Calculations on monoclinic Cd₂HfO₄ in C2/m, no. 12 with HSE06 yield a computed smallest direct gap of 3.341 eV.
Calculations on rhombohedral strontium nitride chloride (Sr₂NCl) in R-3m, no. 166 with EV93 yield a computed energy band gap of 2.23 eV.
Calculations on tetragonal Hf₃Ag in P4/mmm, no. 123 with PBEsol yield an electron-phonon resistivity at 300 K of 37.6 uOhm cm.
Calculations on RuPt2 in P-3m1 with r2SCAN-L yield a formation energy from the elements of 0.03 eV atom⁻¹.